With BEEF-vdW, we obtain for A15 V3Pt in Pm-3n a density of states within about 0.4 eV of the Fermi level of 1.279 states/eV per atom.

With optB88-vdW, we obtain for MnP-type molybdenum monoarsenide a calculated band gap of 0.00 eV.

With DFT-HSE06, we obtain for iridium incorporated on the platinum sublattice (Ir(Pt)) (site 4 of 4) in Ti2Pt9Zn in P4/mmm (1/18 substitution) a density of states within about 0.4 eV of the Fermi level of 0.405 states/eV per atom.

With DFT-HSE06, we obtain for a (0 0 1)-oriented CsGaSe2 surface in C2/c (11.3 Å slab) an ionization energy of 5.66 eV.